DFT results

formula, case, functional, remark, IR band intensity per simulation cell (electric field along the surface normal) [km/mol]
otherwise H-terminated Si(001)-2×1, "band of the antisymmetric C-H stretch of CH3 bonded to Ge (2 modes per cell) at the reacting site after the step SiH3CH3(g) → SiH3* + CH3* (at neighbouring atoms of two dimers in one row (bare Ge and bare Ge)), slab model with a cell area of 2.4 nm²", PBEsol, not checked against measurements; the product may have lower forms, 0.1
NH2-terminated α-cristobalite SiO2(101) (4.9 NH2/nm²), "band of the C-C stretch of CH3 bonded to C (mixed with the N-C stretch of CH3 bonded to N; 2 modes per cell) at the reacting site after the step N-H* + Hf(NEtMe)4 → N-Hf(NEtMe)3* + HNEtMe, slab model with a cell area of 1.6 nm²", r2SCAN+rVV10, not checked against measurements; one of several forms of this termination; the product may have lower forms, 25